compound, system, functional, remark, result
(10-10) 180° domain wall in wurtzite Al0.417In0.583N, "IDB* zigzag wall, one random alloy configuration, 216-site supercell", r2SCAN on r2SCAN+rVV10 geometries, not checked against measurements; the path didn't fully converge, "mean DW migration barrier, planar wall, per step 510 mJ/m²"
180° domain wall on (010) in polar orthorhombic (Pca21) Hf0.917La0.042Ta0.042O2, "tetragonal pattern carried through the wall, polar layers unshifted, one random solid-solution snapshot, N = 216 sites", r2SCAN on r2SCAN+rVV10 geometries, not checked against measurements, "mean barrier for the wall to move one step, held flat (with oxygen staying in its cation tetrahedron) 99 mJ/m²"